Simulation summary

RPBE run on KLa2TaO6 (space group P4mm) finished: atomic volume = 16.1 Å³ per atom